At the HISS level, N_O in amorphous In-Ga-Zn-O (In:Ga:Zn = 5:1:3) (at an O site originally bonded to In at 2.07 Å, Zn at 2.15 Å, In at 2.23 Å, In at 2.34 Å, Fermi level at the conduction band minimum, against ½N2 and ½O2) (remark: a learned potential made the glass; not checked against measurements, and a related check on crystals missed; a single hole may be bound too weakly; one site in one model; may include the glass's own relaxation) shows a formation energy in charge state 0 of 4.51 eV.